{"compound": "rhombohedral HgMgS2", "space_group": "R3m, no. 160", "system": "under an applied pressure of 1 GPa", "method": "PBEsol", "lowest zone-center optical phonon frequency (negative if imaginary) [cm⁻¹]": 40.40, "κ_l,avg (300 K) [W/(m·K)]": 3.180, "κ_L perpendicular to c at 300 K [W/(m·K)]": 3.939, "c-axis component of the lattice thermal conductivity tensor at 300 K [W/(m·K)]": 1.661, "mean κ_lat of the monoisotopic crystal at T = 300 K [W/(m·K)]": 3.219}
{"compound": "monoclinic Ga3CuIn2O6", "space_group": "C2/m, no. 12", "system": "-1.5% isotropic strain within the (001) plane", "method": "r2SCAN", "longest O bond length in the first coordination shell [angstrom]": 2.224, "strain perpendicular to the (001) plane [%]": 0.546}